Calculated properties

[r2SCAN-D4//ωB97X-D3(BJ)] gas-phase ion-pair formation e⁻ + Al(SiMe3)Cl2 → Al(SiMe3)Cl⁺ (rearranged) + Cl⁻ + e⁻ (remark: not checked against measurements): E_th (thermochemical, 0 K) = 7.65 eV